Calculated properties

| crystal | space group | case | functional | result |
|---|---|---|---|---|
| CuC3N3H4Br | P-1, #2 | - | r²SCAN+rVV10 shifted to the HSE06 gap | static index of refraction (electronic only) 1.80; electronic part of the relative permittivity (ε_el) 3.25; refractive index at 589 nm 1.84; Δn (long-wavelength limit) 0.225; Δn at 589 nm 0.250; ν_d 25 |
| TbPd2Si | Pnma, #62 | - | r²SCAN | mean Tb Bader volume 16.2 Å^3; mean Pd Bader volume 19.7 Å^3; mean Si Bader volume 14.6 Å^3 |
| Na3NpTi2S6 | C2/m | - | r²SCAN | average Na Bader charge 0.86 e; average Np Bader charge 1.89 e; average Ti Bader charge 1.70 e; average S Bader charge -1.31 e |
| Rb2GdInO4 | P-3m1 | 155Gd Mössbauer spectrum | r²SCAN | Gd isomer shift relative to the SmPd3 source 0.47 mm/s; Gd quadrupole coupling constant 6.11 mm/s; electric field gradient V_zz at Gd 13.9 ×10²¹ V/m²; EFG asymmetry parameter η at the Gd site 0.01 |
| Y5BiTe4 | Immm, #71 | - | r²SCAN+rVV10 | unscreened intraband plasma energy 4.89 eV; minimum unscreened plasma energy over polarizations 4.47 eV; lowest bulk plasmon energy 15.78 eV; solar absorptance α_s (opaque) 50 %; visible transmittance T_vis at a film thickness of 10 nm 66 %; hyperbolic bandwidth 0.00 eV |
| SrLaPt4 | F-43m, #216 | - | r²SCAN | unscreened intraband plasma energy 4.34 eV; lowest bulk plasmon energy 12.14 eV; LSPR quality factor −ε′/ε″ (λ = 633 nm) 0.30; solar absorptance α_s (opaque) 42 %; visible transmittance T_vis at a film thickness of 10 nm 29 %; interband ε_2 averaged over 800–2500 nm 31 |
| BiPtInO6 | P42nm | - | r²SCAN | per-atom electron population of the occupied In(5s) states 0.5; barycentre of the filled part of the In 5s band referenced to the Fermi energy -5.88 eV; per-atom electron population of the occupied In(5p) states 0.7; barycentre of the filled part of the In 5p band referenced to the Fermi energy -4.18 eV; per-atom electron population of the occupied O(2p) states 4.9; barycentre of the filled part of the O 2p band referenced to the Fermi energy -3.37 eV |
| La2Pt5Ga3 | Ibam, #72 | - | r²SCAN | worst-axis ρ_0λ 29.3 ×10⁻¹⁶ Ω m² |